| Formula | Case | Method | Remark | A_iso(¹¹⁵In) [MHz] | ¹¹⁵In HFCC (smallest-magnitude principal component) [MHz] | ¹¹⁵In HFCC (intermediate-magnitude principal component) [MHz] | Principal ¹¹⁵In hyperfine coupling constant of greatest magnitude [MHz] |
|---|---|---|---|---|---|---|---|
| amorphous InGaZnO₄ quenched at 3 K/ps | In atom (neighbours O at 2.06, 2.08, 2.14, 2.22 and 2.34 Å; nearest metal Ga at 3.03 Å; 4.93 Å from the defect) at an O vacancy holding one H (charge 0; as H on metal; the missing O was bonded to 2 In and 1 Zn; nearest metals In at 1.9 Å, In at 2.1 Å, Zn at 2.1 Å, Ga at 3.3 Å and Zn at 3.4 Å) | HSE06 on r2SCAN geometries | not checked against measurements; a learned potential made the glass; it may ionize in a larger cell; this method's Ga and In couplings were 30 to 70% too small in two measured radicals; the isotropic part lacks core polarization; this form is never the stable one in HSE06 | 138 | 137 | 137 | 141 |